First-principles data

PBEsol ΔSCF on HSE06 geometries predicts that a Ge atom (bonded to 1 Si at 2.43 Å and 2 Ge at 2.46 to 2.61 Å; 2.0 Å from the defect's centre; 4.9 Å into the Si0.5Ge0.5 from the interface) at a Si vacancy (charge -1; spin moment 1 μB; 3.5 Å into the Si0.5Ge0.5 from the interface) in a stack of commensurately grown Si₀.₅Ge₀.₅ on the (001) surface of silicon (remark: atoms' shifts narrowly missed their lab check; one small model of the interface; includes a move of the unpaired electrons, which photoemission may not show) has a final-state (screening) part of the Ge 2p shift (relative to the same atom without the defect) of -0.28 eV.